First-principles data

When Hf5Nb4C6 (#1) is calculated with PET-OMAD-S (machine-learned potential), the polycrystalline shear wave velocity is 2.978 km s⁻¹ and the Debye characteristic temperature from elastic data is 412.6 K. We ran PET-OMat-S (machine-learned potential) on Co3NiB4 (#6) and found that its polycrystalline shear wave velocity is 4.250 km s⁻¹ and its Debye characteristic temperature from elastic data is 712.0 K.